| Formula | Space group | Case | Functional | Remark | Result |
|---|---|---|---|---|---|
| tetragonal Al$_{2}$SeTeZr$_{2}$ | P4mm | (110) in-plane biaxial strain of +1% | r²SCAN | - | DOS within ~0.2 eV of E$_{F}$ 0.625 states/eV per atom; total energy per atom referenced to zero strain 1.366 meV/atom; mean in-plane stress σ$_{∥}$ (positive = tensile) 0.842 GPa |
| orthorhombic Mg$_{2}$O$_{7}$Zn$_{5}$ | Imm2 | Imm2 ordering, 29% unlike pairs | rigid-ion Morse (force field) | - | G$_{Hill}$ 35.58 GPa; aggregate Young's modulus Y (VRH) 98.52 GPa; ν$_{H}$ 0.385; isotropic aggregate V$_{P}$ 6.217 km/s; transverse elastic wave velocity in the polycrystal 2.693 km/s; Debye temperature Θ$_{D}$ from the average sound velocity 398.0 K |
| PdCo2Sn2 | Pmma | - | GGA-PBEsol | - | density 9.936 g/cm3; average nearest-neighbor distance 2.554 Å; lattice constant a 5.314 Å; length of lattice vector b 4.130 Å; c-axis lattice parameter 7.032 Å; mean Pd-site bond distance (CN = 12) 2.783 Å |
| tetragonal CS$_{2}$ | P4$_{2}$/mnm | - | PET-MAD-S 1.6+D3(BJ) (machine-learned potential) | doubtful: it relaxed to a cell whose proportions differ from the given one's by over 8% | bulk modulus K 4 GPa |